Relaxed structures from a DFT study of these cases:
- C on O's site with added H near the interface of amorphous Al2O3 on bixbyite In2O3(001)
- C on O's site near the interface of amorphous Al2O3 on bixbyite In2O3(001)

They can include metastable forms and reference structures, such as a clean host or a free molecule. Learned potentials proposed many of the starting structures, and made any amorphous part.

A periodic cell (Al44CHIn48O137, charge -1), relaxed in r2SCAN:
231
Lattice="10.1571 0 0 0 10.1571 0 0 0 26.5713" pbc="T T T"
O 6.568 4.025 0.124
O 1.956 4.522 0.186
O 3.875 9.427 0.324
In 2.658 7.724 0.909
In 0.097 4.945 1.016
In 7.883 2.674 1.137
In 7.586 7.716 1.132
In 0.208 9.793 1.064
In 5.271 0.541 1.246
In 2.714 2.801 1.174
In 5.291 5.398 1.17
O 9.314 1.212 2.095
O 1.19 6.41 2.118
O 6.304 9.073 2.126
O 4.202 4.006 2.219
O 3.989 6.765 2.297
O 1.72 9.129 2.401
O 3.652 1.324 2.525
O 8.765 4.125 2.472
O 6.756 6.293 2.49
O 9.065 8.626 2.459
O 6.499 1.712 2.625
O 1.381 3.611 2.639
In 7.826 0.098 3.316
In 2.653 5.221 3.291
In 0.484 7.736 3.634
In 5.509 7.723 3.64
In 4.912 2.659 3.746
In 9.99 2.663 3.662
In 2.662 0.136 3.965
In 7.788 5.208 4.028
O 4.006 8.706 4.73
O 1.355 1.69 4.816
O 6.446 3.66 4.81
O 9.106 6.792 4.783
O 6.79 9.168 4.838
O 8.749 1.254 4.857
O 3.656 4.122 4.891
O 1.733 6.337 4.859
O 9.213 4.017 5.242
O 6.327 6.421 5.214
O 1.253 9.096 5.194
O 4.101 1.314 5.261
In 0.163 0.485 6.213
In 2.694 2.688 6.213
In 7.787 2.684 6.215
In 5.228 4.882 6.221
In 0.159 5.571 6.204
In 2.678 7.765 6.196
In 7.76 7.765 6.192
In 5.237 9.95 6.188
O 6.348 1.348 7.165
O 1.273 4.034 7.189
O 4.108 6.43 7.154
O 9.188 9.11 7.159
O 6.814 4.117 7.541
O 8.739 6.352 7.534
O 3.652 9.196 7.523
O 1.73 1.269 7.568
O 9.13 1.721 7.632
O 1.339 6.806 7.62
O 6.422 8.741 7.606
O 4.039 3.648 7.655
In 7.764 0.159 8.396
In 2.688 5.23 8.404
In 4.874 7.786 8.731
In 9.96 7.78 8.747
In 0.516 2.692 8.761
In 5.594 2.691 8.766
In 2.707 0.165 9.097
In 7.782 5.248 9.08
O 6.431 6.829 9.819
O 1.345 8.764 9.847
O 6.822 1.282 9.938
O 4.04 1.727 9.909
O 9.132 3.663 9.861
O 3.639 6.384 9.892
O 8.743 9.213 9.924
O 1.73 4.121 9.973
O 1.278 1.364 10.342
O 6.392 4.06 10.281
O 9.2 6.436 10.315
O 4.123 9.154 10.313
In 5.245 5.577 11.234
In 5.22 0.548 11.346
In 2.712 2.678 11.345
In 7.815 2.727 11.293
In 0.151 4.874 11.295
In 2.681 7.818 11.26
In 7.74 7.805 11.278
In 0.136 10.007 11.3
O 4.162 4.014 12.166
O 1.229 6.433 12.297
O 6.342 9.167 12.267
O 9.236 1.401 12.388
O 4.011 6.791 12.55
O 6.443 1.857 12.625
O 6.799 6.371 12.58
O 9.096 8.794 12.648
O 1.684 9.206 12.616
O 8.796 4.129 12.661
O 3.668 1.338 12.829
O 1.378 3.644 12.751
In 7.725 0.195 13.445
In 2.723 5.277 13.364
In 5.478 7.681 13.84
In 0.443 7.755 13.776
In 4.927 2.762 13.927
In 10.096 2.724 13.991
In 7.91 5.326 14.146
In 2.687 0 14.264
O 3.837 4.345 14.811
O 8.942 7.025 14.83
O 7.041 9.089 15.034
O 5.988 1.27 15.138
O 6.698 3.649 15.1
C 4.171 8.896 15.063
O 8.82 1.222 15.198
O 1.304 1.427 15.175
O 6.256 6.234 15.246
O 2.046 6.34 15.2
O 9.329 4.131 15.408
O 1.042 8.913 15.439
H 3.668 8.177 15.71
Al 7.377 2.135 15.785
Al 5.563 9.899 15.848
Al 8.094 8.071 15.982
Al 0.08 0.213 16.137
Al 6.068 4.859 16.281
Al 3.07 5.027 16.294
O 1.591 3.994 16.474
Al 1.595 7.37 16.639
Al 0.029 4.817 16.799
O 3.687 2.004 16.853
Al 1.97 2.251 16.873
O 9.148 9.146 16.963
O 4.652 4.441 17.182
O 0.043 6.572 17.222
O 7.531 4.904 17.397
O 7.139 7.621 17.385
O 7.363 2.114 17.55
O 0.666 1.151 17.572
O 2.821 6.269 17.604
O 5.779 9.904 17.558
O 1.426 8.599 17.982
Al 4.076 3.081 18.304
O 9.759 4.039 18.446
Al 7.617 6.324 18.429
Al 9.844 8.225 18.401
Al 8.015 3.502 18.459
Al 5.927 8.344 18.583
Al 6.534 0.864 18.723
O 2.293 2.926 18.672
O 4.194 8.097 18.932
Al 0.774 0.795 19.316
Al 3.578 6.318 19.292
O 6.164 6.585 19.347
Al 2.618 8.773 19.251
O 5.042 1.848 19.402
O 8.88 7.018 19.497
Al 1.023 3.67 19.573
O 4.187 4.552 19.631
O 6.92 3.953 19.721
O 6.813 9.436 19.664
O 9.754 9.6 19.664
O 2.47 0.296 19.76
O 7.708 1.483 20.03
O 2.118 7.32 20.128
O 0.236 2.217 20.269
Al 5.876 5.291 20.555
Al 3.949 1.052 20.75
O 1.807 4.809 20.683
Al 8.22 9.898 20.692
Al 6.455 2.585 20.888
O 4.312 6.323 21.159
Al 8.471 6.835 21.271
Al 3.608 4.237 21.445
O 3.076 2.437 21.537
Al 1.51 6.388 21.481
O 5.546 1.222 21.745
Al 9.28 2.302 21.682
O 7.228 5.717 21.723
O 5.417 3.945 21.763
O 7.865 8.42 21.835
O 3.742 9.481 21.762
O 9.97 6.19 21.996
O 9.118 0.568 22.086
O 7.751 2.999 22.087
Al 3.997 7.72 22.185
O 0.211 3.403 22.614
O 2.357 7.326 22.768
O 1.469 0.93 22.944
Al 1.911 2.809 22.927
Al 6.886 4.267 23.045
O 2.829 4.452 23.093
Al 2.928 10.139 23.175
Al 10.15 0.05 23.416
Al 9.936 4.987 23.388
Al 6.914 8.311 23.363
Al 5.709 1.193 23.482
O 5.198 7.745 23.505
O 0.099 8.536 23.939
O 6.867 10.024 24.014
O 4.087 0.905 24.12
O 8.404 4.694 24.134
O 6.15 2.733 24.164
O 6.085 5.386 24.168
O 7.926 7.374 24.437
O 0.884 5.838 24.508
Al 1.744 7.648 24.496
O 2.494 9.303 24.619
O 1.712 2.985 24.706
O 9.484 1.008 24.811
Al 4.843 6.385 24.902
Al 2.424 4.764 25.014
Al 7.474 5.778 25.255
Al 7.907 0.335 25.394
O 3.145 6.797 25.365
Al 9.434 7.759 25.387
Al 0.463 2.177 25.617
Al 5.331 3.243 25.623
O 4.209 4.615 25.588
Al 3.218 0.427 25.733
O 6.044 6.758 26.283
O 0.872 8.037 26.303
O 8.6 9.126 26.316
O 4.239 1.968 26.431
O 6.933 1.171 26.529
O 8.797 6.319 26.521
O 1.585 1.088 26.568
O 9.588 3.183 26.561

A periodic cell (Al44CHIn48O137, charge +1), relaxed in r2SCAN:
231
Lattice="10.1571 0 0 0 10.1571 0 0 0 26.5713" pbc="T T T"
O 1.583 1.082 0.008
O 6.59 4.05 0.1
O 1.966 4.536 0.206
O 3.882 9.425 0.333
In 2.664 7.728 0.918
In 0.101 4.959 1.013
In 7.892 2.687 1.129
In 7.594 7.721 1.135
In 0.214 9.792 1.065
In 5.281 0.543 1.246
In 2.721 2.806 1.178
In 5.299 5.404 1.17
O 9.321 1.219 2.087
O 1.198 6.417 2.124
O 6.317 9.082 2.129
O 4.217 4.01 2.216
O 4 6.771 2.305
O 1.73 9.136 2.404
O 3.668 1.332 2.526
O 8.778 4.132 2.467
O 6.766 6.299 2.493
O 9.075 8.631 2.461
O 6.515 1.723 2.62
O 1.4 3.618 2.647
In 7.839 0.108 3.304
In 2.666 5.231 3.281
In 10.005 2.668 3.644
In 0.5 7.748 3.628
In 5.522 7.731 3.632
In 4.931 2.671 3.736
In 2.679 0.148 3.955
In 7.809 5.22 4.016
O 4.032 8.723 4.733
O 1.374 1.704 4.812
O 6.463 3.675 4.808
O 9.128 6.8 4.785
O 6.814 9.181 4.841
O 8.768 1.26 4.851
O 3.677 4.144 4.89
O 1.76 6.35 4.864
O 9.236 4.027 5.236
O 6.348 6.439 5.218
O 1.277 9.107 5.195
O 4.122 1.333 5.264
In 0.184 0.499 6.186
In 2.715 2.709 6.192
In 7.81 2.694 6.183
In 5.25 4.902 6.2
In 0.188 5.581 6.181
In 2.708 7.783 6.176
In 7.785 7.776 6.177
In 5.263 9.966 6.169
O 6.376 1.361 7.16
O 1.299 4.056 7.189
O 4.145 6.454 7.179
O 9.221 9.123 7.157
O 6.845 4.131 7.534
O 8.78 6.369 7.537
O 3.684 9.207 7.527
O 1.746 1.29 7.56
O 9.145 1.737 7.623
O 1.386 6.826 7.621
O 6.457 8.759 7.612
O 4.059 3.682 7.651
In 7.8 0.169 8.359
In 2.727 5.268 8.38
In 0.527 2.713 8.72
In 5.632 2.717 8.714
In 4.912 7.806 8.715
In 10.01 7.797 8.71
In 2.723 0.181 9.063
In 7.831 5.24 9.054
O 4.084 1.749 9.85
O 6.479 6.833 9.812
O 6.872 1.294 9.928
O 9.174 3.673 9.877
O 1.747 4.187 9.948
O 1.379 8.773 9.871
O 8.78 9.229 9.916
O 3.684 6.399 9.952
O 1.303 1.394 10.332
O 6.427 4.056 10.288
O 9.274 6.441 10.302
O 4.133 9.168 10.31
In 5.289 0.544 11.23
In 2.748 2.781 11.207
In 5.308 5.619 11.203
In 7.841 7.782 11.225
In 7.844 2.721 11.269
In 0.196 4.902 11.295
In 2.727 7.832 11.267
In 0.154 10.017 11.257
O 4.186 4.114 12.143
O 6.368 9.119 12.167
O 1.312 6.457 12.347
O 9.252 1.383 12.403
O 6.921 6.312 12.548
O 3.712 1.45 12.627
O 6.489 1.789 12.648
O 8.814 4.126 12.649
O 1.678 9.228 12.637
O 1.425 3.641 12.744
O 4.092 6.934 12.708
O 9.175 8.763 12.662
In 7.751 0.116 13.379
In 2.78 5.285 13.402
In 4.986 2.812 13.775
In 5.743 7.639 13.753
In 10.029 2.785 13.923
In 0.555 7.766 13.862
In 2.598 0.384 13.959
In 7.964 5.298 14.184
O 3.862 4.242 14.82
O 8.996 7.044 14.839
O 6.931 8.965 14.838
H 3.752 8.339 14.979
O 1.029 1.359 15.15
O 6.673 3.521 15.086
O 5.474 1.207 15.239
O 8.529 1.199 15.226
O 6.21 6.142 15.23
O 2.124 6.194 15.277
O 9.384 4.195 15.367
C 3.196 9.162 15.471
O 1.781 8.704 15.598
Al 6.997 1.91 15.806
Al 8.03 8.112 15.893
Al 9.919 0.507 16.198
Al 6.017 4.728 16.251
Al 3.088 4.919 16.306
Al 4.393 0.348 16.399
O 1.589 3.914 16.485
O 9.282 9.102 16.729
Al 0.042 4.801 16.805
Al 1.77 7.254 16.79
O 3.473 1.7 17.01
Al 1.832 2.253 17.061
O 4.627 4.181 17.172
O 0.135 6.535 17.234
O 7.475 4.876 17.357
O 7.164 7.687 17.358
O 7.222 2.06 17.552
O 2.972 6.176 17.648
O 5.577 9.946 17.554
O 0.482 1.224 17.652
O 1.408 8.527 18.078
Al 9.831 8.152 18.343
Al 7.954 3.465 18.424
O 9.718 3.999 18.42
Al 7.522 6.315 18.379
Al 4.035 3.119 18.508
Al 5.843 8.364 18.506
O 2.249 2.958 18.715
Al 6.437 0.836 18.761
O 4.138 8.162 18.959
O 5.995 6.514 19.199
Al 0.655 0.755 19.396
O 4.946 1.809 19.428
Al 3.686 6.359 19.353
O 8.806 6.971 19.442
Al 2.554 8.764 19.371
Al 0.954 3.677 19.636
O 6.77 9.393 19.596
O 9.642 9.554 19.593
O 6.867 3.913 19.696
O 4.162 4.538 19.688
O 2.358 0.303 19.805
O 7.629 1.439 20.024
O 2.15 7.26 20.183
O 0.17 2.217 20.299
Al 5.872 5.271 20.561
O 1.776 4.77 20.738
Al 8.151 9.873 20.683
Al 3.909 1.022 20.818
Al 6.455 2.569 20.924
O 4.367 6.345 21.172
Al 8.471 6.827 21.253
Al 3.604 4.211 21.501
Al 1.515 6.351 21.539
O 3.062 2.429 21.567
O 7.226 5.709 21.663
O 5.533 1.204 21.76
Al 9.288 2.289 21.765
O 5.416 3.931 21.776
O 7.824 8.405 21.808
O 3.695 9.479 21.758
O 9.957 6.185 21.999
O 9.115 0.535 22.062
O 7.751 2.992 22.091
Al 3.998 7.719 22.213
O 0.21 3.398 22.662
O 2.365 7.316 22.797
O 1.45 0.925 22.95
Al 1.908 2.804 22.971
Al 6.871 4.247 23.073
O 2.829 4.458 23.116
Al 2.901 10.125 23.204
Al 10.135 0.031 23.422
Al 9.917 4.991 23.414
Al 6.91 8.308 23.375
Al 5.699 1.181 23.505
O 5.191 7.771 23.523
O 0.094 8.522 23.938
O 6.875 10.025 24.012
O 4.073 0.895 24.123
O 8.38 4.686 24.135
O 6.074 5.408 24.146
O 6.136 2.737 24.159
O 7.928 7.363 24.43
O 0.879 5.832 24.516
Al 1.736 7.643 24.526
O 2.479 9.299 24.646
O 1.734 2.978 24.737
O 9.479 1.014 24.801
Al 4.839 6.39 24.916
Al 2.432 4.774 25.043
Al 7.457 5.769 25.27
Al 7.908 0.339 25.401
O 3.14 6.788 25.379
Al 9.425 7.754 25.393
Al 0.466 2.171 25.627
Al 5.335 3.239 25.637
O 4.221 4.617 25.599
Al 3.214 0.427 25.753
O 6.045 6.763 26.283
O 0.867 8.026 26.308
O 8.599 9.129 26.316
O 4.241 1.967 26.433
O 6.927 1.192 26.518
O 8.793 6.319 26.521
O 9.595 3.195 26.556

A periodic cell (Al44CHIn48O137, charge +2, net moment 1 μB), relaxed in r2SCAN:
231
Lattice="10.1571 0 0 0 10.1571 0 0 0 26.5713" pbc="T T T"
O 6.511 4.06 0.12
O 1.988 4.545 0.297
O 3.895 9.496 0.346
In 2.692 7.798 0.957
In 7.893 2.718 1.11
In 0.096 4.982 1.09
In 7.618 7.779 1.142
In 0.228 9.861 1.068
In 5.309 0.594 1.242
In 2.719 2.8 1.246
In 5.362 5.453 1.26
O 9.324 1.265 2.091
O 1.208 6.459 2.144
O 6.319 9.116 2.132
O 4.215 4.053 2.234
O 4.015 6.811 2.334
O 1.727 9.188 2.414
O 3.673 1.348 2.548
O 8.749 4.154 2.48
O 6.804 6.362 2.525
O 9.083 8.683 2.468
O 6.516 1.762 2.618
O 1.379 3.645 2.689
In 7.828 0.138 3.316
In 2.662 5.262 3.309
In 0.478 7.774 3.646
In 9.978 2.688 3.678
In 5.52 7.778 3.661
In 4.92 2.686 3.758
In 2.665 0.166 3.988
In 7.788 5.235 4.053
O 1.341 1.706 4.839
O 6.437 3.689 4.828
O 9.103 6.82 4.803
O 4.001 8.731 4.768
O 8.738 1.276 4.868
O 3.648 4.146 4.909
O 1.725 6.359 4.888
O 6.789 9.205 4.858
O 6.309 6.448 5.237
O 1.246 9.115 5.212
O 4.092 1.344 5.285
O 9.196 4.036 5.263
In 0.14 0.492 6.208
In 2.671 2.711 6.212
In 7.765 2.696 6.213
In 5.205 4.907 6.223
In 0.147 5.592 6.209
In 2.66 7.782 6.207
In 7.745 7.783 6.197
In 5.217 9.966 6.199
O 6.324 1.359 7.186
O 1.247 4.051 7.207
O 4.082 6.438 7.202
O 9.178 9.117 7.189
O 1.699 1.279 7.597
O 9.092 1.72 7.638
O 6.771 4.116 7.557
O 8.716 6.361 7.554
O 6.397 8.747 7.631
O 3.624 9.205 7.565
O 3.998 3.662 7.678
O 1.328 6.828 7.668
In 7.741 0.16 8.383
In 2.662 5.24 8.413
In 0.475 2.688 8.734
In 5.543 2.692 8.745
In 4.842 7.79 8.733
In 9.93 7.779 8.754
In 2.645 0.156 9.107
In 7.732 5.242 9.062
O 6.377 6.814 9.841
O 6.767 1.262 9.944
O 3.992 1.728 9.948
O 9.081 3.642 9.851
O 8.695 9.213 9.948
O 1.691 4.104 9.972
O 3.61 6.37 9.97
O 1.294 8.754 9.96
O 6.324 4.048 10.306
O 9.146 6.423 10.323
O 4.049 9.143 10.347
O 1.216 1.343 10.393
In 7.741 2.7 11.247
In 0.104 4.852 11.233
In 5.195 5.586 11.245
In 7.702 7.776 11.242
In 5.187 0.521 11.287
In 2.64 2.688 11.313
In 2.662 7.801 11.296
In 0.075 9.974 11.32
O 4.074 4.042 12.201
O 1.226 6.387 12.203
O 6.253 9.113 12.23
O 9.133 1.348 12.402
O 6.38 1.806 12.643
O 8.715 4.118 12.605
O 6.75 6.338 12.6
O 3.969 6.872 12.723
O 9.062 8.729 12.663
O 1.335 3.611 12.781
O 3.584 1.312 12.878
O 1.603 9.127 12.865
In 7.631 0.124 13.409
In 2.639 5.273 13.413
In 0.358 7.557 13.733
In 4.888 2.807 13.806
In 5.552 7.694 13.85
In 9.91 2.755 13.869
In 7.833 5.288 14.126
In 2.462 0.242 14.262
O 3.864 4.408 14.847
O 8.855 6.975 14.825
O 6.885 9.006 14.9
O 0.858 1.299 15.135
O 6.618 3.632 15.062
O 1.585 6.288 15.058
O 5.631 1.294 15.218
O 8.476 1.258 15.203
O 9.281 4.143 15.319
O 6.175 6.241 15.338
O 2.586 8.567 15.594
C 3.952 8.588 15.592
Al 7.059 2.08 15.804
Al 7.982 8.084 15.881
H 4.363 7.695 16.091
Al 4.727 0.18 16.191
Al 9.761 0.547 16.223
O 3.212 1.135 16.184
O 1.582 3.801 16.314
Al 6.028 4.8 16.287
Al 3.144 4.648 16.414
Al 0.054 4.799 16.64
O 9.347 9.055 16.62
Al 1.742 7.176 16.665
Al 1.839 2.066 16.793
O 4.691 3.96 17.147
O 0.103 6.505 17.211
O 7.47 4.906 17.39
O 7.251 7.737 17.43
O 2.898 6.029 17.509
O 0.495 1.192 17.617
O 7.278 2.08 17.556
O 5.61 9.938 17.617
O 1.472 8.46 17.955
O 9.777 3.943 18.253
Al 9.895 8.104 18.307
O 2.458 2.824 18.418
Al 8.008 3.491 18.407
Al 7.661 6.347 18.406
Al 4.194 3.171 18.642
Al 5.88 8.303 18.605
Al 6.511 0.833 18.776
O 4.135 7.969 18.874
Al 0.716 0.722 19.345
Al 1.076 3.634 19.34
O 6.225 6.593 19.335
Al 2.606 8.729 19.291
O 4.991 1.774 19.389
Al 3.343 6.21 19.401
O 8.957 6.952 19.467
O 9.688 9.541 19.514
O 2.432 0.277 19.721
O 6.934 3.913 19.712
O 4.29 4.575 19.663
O 6.776 9.42 19.665
O 7.728 1.457 20.029
O 1.865 4.966 20.146
O 0.317 2.245 20.187
O 2.132 7.364 20.275
Al 5.985 5.355 20.594
Al 8.237 9.841 20.676
Al 3.972 1.014 20.812
Al 6.551 2.594 20.952
O 4.337 6.309 21.181
Al 8.622 6.807 21.276
O 3.142 2.503 21.492
Al 3.77 4.251 21.45
Al 9.329 2.301 21.619
Al 1.69 6.197 21.629
O 5.582 1.26 21.746
O 7.35 5.705 21.712
O 5.505 3.977 21.789
O 7.941 8.391 21.806
O 3.762 9.533 21.755
O 9.24 0.549 21.981
O 10.095 6.136 22.014
O 7.817 2.978 22.118
Al 4.028 7.749 22.195
O 0.2 3.425 22.53
O 2.521 4.71 22.616
Al 1.879 2.893 22.827
O 2.435 7.383 22.846
O 1.532 1.007 22.93
Al 6.982 4.265 23.109
Al 2.966 0.018 23.207
Al 0.049 0.096 23.403
Al 10 4.987 23.429
Al 6.98 8.322 23.356
Al 5.77 1.213 23.498
O 5.253 7.781 23.483
O 0.142 8.591 23.948
O 6.95 10.055 23.972
O 4.142 0.946 24.119
O 6.195 2.77 24.16
O 8.467 4.705 24.176
O 6.158 5.438 24.156
O 7.984 7.403 24.444
Al 1.787 7.728 24.54
O 1.716 3.195 24.603
O 0.909 5.899 24.565
O 2.521 9.378 24.655
O 9.53 1.095 24.76
Al 4.865 6.39 24.897
Al 2.369 4.916 25.203
O 4.147 4.615 25.3
Al 7.516 5.825 25.277
Al 7.967 0.39 25.376
O 3.167 6.835 25.447
Al 9.479 7.807 25.405
Al 0.509 2.29 25.569
Al 5.299 3.293 25.585
Al 3.254 0.501 25.755
O 6.05 6.761 26.293
O 0.91 8.101 26.322
O 8.645 9.186 26.31
O 4.246 2.034 26.433
O 1.62 1.2 26.523
O 6.964 1.209 26.502
O 8.821 6.371 26.549
O 9.62 3.255 26.551

A periodic cell (Al44CHIn48O137, charge +2, net moment 1 μB), relaxed in r2SCAN:
231
Lattice="10.1571 0 0 0 10.1571 0 0 0 26.5713" pbc="T T T"
O 6.506 4.057 0.115
O 1.971 4.537 0.281
O 3.885 9.486 0.342
In 2.685 7.785 0.948
In 7.88 2.71 1.108
In 0.087 4.979 1.076
In 7.604 7.77 1.138
In 0.218 9.847 1.057
In 5.297 0.584 1.239
In 2.708 2.798 1.231
In 5.348 5.444 1.254
O 9.316 1.253 2.084
O 1.203 6.451 2.132
O 6.31 9.108 2.13
O 4.207 4.042 2.225
O 4.007 6.802 2.332
O 1.721 9.178 2.404
O 3.666 1.345 2.538
O 8.745 4.143 2.475
O 6.794 6.35 2.519
O 9.075 8.674 2.463
O 6.51 1.752 2.616
O 1.377 3.639 2.682
In 7.826 0.13 3.304
In 2.658 5.253 3.294
In 0.477 7.769 3.63
In 5.516 7.765 3.649
In 4.917 2.679 3.745
In 9.977 2.677 3.66
In 2.663 0.158 3.97
In 7.787 5.225 4.039
O 1.343 1.699 4.82
O 6.439 3.678 4.815
O 9.105 6.81 4.785
O 4.003 8.727 4.751
O 6.79 9.197 4.845
O 8.741 1.266 4.86
O 3.651 4.14 4.9
O 1.729 6.353 4.868
O 9.2 4.026 5.248
O 6.313 6.439 5.227
O 1.249 9.108 5.201
O 4.098 1.335 5.272
In 0.148 0.491 6.193
In 2.679 2.7 6.191
In 7.774 2.687 6.196
In 5.215 4.894 6.208
In 0.155 5.581 6.177
In 2.668 7.775 6.182
In 7.749 7.775 6.173
In 5.225 9.958 6.176
O 6.333 1.347 7.172
O 1.253 4.041 7.183
O 4.093 6.43 7.175
O 9.178 9.115 7.161
O 6.784 4.103 7.537
O 8.728 6.354 7.53
O 3.639 9.198 7.542
O 1.711 1.277 7.573
O 9.101 1.717 7.635
O 1.336 6.814 7.626
O 6.41 8.74 7.613
O 4.01 3.648 7.669
In 7.747 0.152 8.364
In 2.665 5.232 8.371
In 0.491 2.696 8.719
In 5.557 2.662 8.723
In 4.855 7.784 8.702
In 9.946 7.779 8.699
In 7.771 5.221 9.032
In 2.676 0.158 9.076
O 9.111 3.656 9.847
O 6.396 6.795 9.805
O 4.017 1.704 9.937
O 3.597 6.372 9.921
O 1.307 8.759 9.867
O 8.71 9.204 9.922
O 6.777 1.224 9.954
O 1.711 4.131 9.963
O 1.245 1.362 10.346
O 6.362 4.008 10.258
O 9.196 6.433 10.297
O 4.089 9.119 10.335
In 5.188 5.517 11.127
In 7.772 2.686 11.226
In 0.138 4.885 11.245
In 2.627 7.8 11.243
In 7.742 7.763 11.2
In 5.187 0.489 11.309
In 2.672 2.683 11.29
In 0.1 9.999 11.253
O 4.128 4.006 12.157
O 6.286 9.067 12.321
O 9.175 1.379 12.361
O 1.178 6.435 12.382
O 6.816 6.247 12.487
O 6.41 1.766 12.639
O 8.744 4.114 12.591
O 3.95 6.792 12.596
O 9.047 8.79 12.635
O 1.678 9.203 12.639
O 1.361 3.647 12.718
O 3.61 1.294 12.885
In 7.679 0.144 13.38
In 2.674 5.245 13.39
In 5.559 7.455 13.647
In 4.931 2.772 13.82
In 9.959 2.791 13.842
In 0.378 7.796 13.808
In 7.91 5.291 14.117
In 2.364 0.255 14.224
O 3.82 4.262 14.8
O 8.784 7.112 14.79
O 0.905 1.542 15.11
O 6.758 3.561 15.064
O 6.631 8.926 15.14
O 8.535 0.975 15.194
O 6.187 6.103 15.208
O 5.683 1.347 15.293
O 9.35 4.207 15.296
O 2.24 6.373 15.289
O 1.044 9.078 15.349
C 5.253 8.768 15.445
Al 7.213 1.994 15.805
Al 7.938 8.012 16.041
Al 10.052 0.188 16.107
H 5.131 7.87 16.058
O 3.145 1.048 16.179
Al 4.706 0.321 16.273
Al 6.088 4.714 16.265
Al 3.089 4.91 16.298
O 1.591 3.902 16.383
Al 1.812 2.128 16.744
Al 0.019 4.743 16.736
Al 1.693 7.158 16.805
O 9.092 9.031 16.935
O 4.66 4.083 17.112
O 0.074 6.476 17.151
O 7.492 4.875 17.414
O 7.004 7.577 17.434
O 0.566 1.082 17.547
O 7.311 2.071 17.56
O 2.846 6.043 17.702
O 5.515 9.987 17.72
O 1.454 8.466 18.009
O 9.779 3.91 18.32
O 2.454 2.795 18.431
Al 9.847 8.153 18.4
Al 8.014 3.448 18.474
Al 7.564 6.29 18.488
Al 4.178 3.245 18.595
Al 5.844 8.312 18.693
Al 6.532 0.864 18.791
O 4.118 7.989 18.97
Al 0.75 0.727 19.3
O 5.019 1.866 19.402
Al 1.113 3.603 19.385
Al 2.583 8.721 19.373
Al 3.337 6.209 19.468
O 6.211 6.641 19.496
O 8.912 6.949 19.465
O 6.847 9.443 19.642
O 9.748 9.546 19.622
O 2.459 0.284 19.736
O 6.942 3.97 19.743
O 4.297 4.591 19.687
O 7.747 1.518 20.03
O 0.321 2.212 20.191
O 1.894 4.901 20.263
O 2.078 7.337 20.314
Al 5.945 5.356 20.675
Al 8.261 9.846 20.708
Al 3.951 1.034 20.796
Al 6.504 2.615 20.951
O 4.279 6.291 21.242
Al 8.587 6.794 21.299
O 3.11 2.496 21.512
Al 3.708 4.248 21.461
Al 9.29 2.297 21.602
O 5.566 1.243 21.735
Al 1.669 6.183 21.685
O 5.46 3.966 21.817
O 7.326 5.697 21.78
O 7.923 8.386 21.818
O 3.742 9.52 21.764
O 9.187 0.562 22.027
O 10.065 6.122 22.028
O 7.781 2.977 22.123
Al 4 7.749 22.233
O 0.172 3.415 22.523
O 2.51 4.696 22.708
Al 1.844 2.873 22.843
O 1.501 0.995 22.937
O 2.406 7.383 22.877
Al 6.962 4.243 23.136
Al 2.94 0.018 23.207
Al 0.022 0.093 23.419
Al 9.965 4.968 23.441
Al 6.963 8.305 23.368
Al 5.751 1.198 23.491
O 5.237 7.765 23.504
O 0.116 8.586 23.955
O 6.925 10.038 23.981
O 4.122 0.941 24.114
O 6.179 2.748 24.169
O 8.445 4.673 24.205
O 6.134 5.412 24.183
O 7.965 7.375 24.448
O 1.68 3.169 24.615
O 0.87 5.893 24.576
Al 1.762 7.731 24.561
O 2.499 9.379 24.66
O 9.509 1.078 24.785
Al 4.846 6.379 24.909
Al 2.346 4.896 25.172
O 4.126 4.607 25.323
Al 7.495 5.799 25.296
Al 7.943 0.372 25.382
Al 9.459 7.784 25.403
O 3.148 6.832 25.453
Al 0.485 2.271 25.585
Al 5.285 3.288 25.585
Al 3.242 0.494 25.755
O 6.033 6.758 26.301
O 0.891 8.091 26.324
O 8.623 9.165 26.309
O 4.235 2.025 26.431
O 1.607 1.187 26.533
O 6.949 1.196 26.511
O 9.604 3.245 26.561
O 8.804 6.356 26.558
